{"formula": "Pb4SO3", "case": "two-dimensional crystal", "xc": "DFT (PBEsol)", "remark": "doubtful: the cell and its end members may not have kept one structure", "energy of mixing from PbO and PbS as such sheets [meV/atom]": 129.0}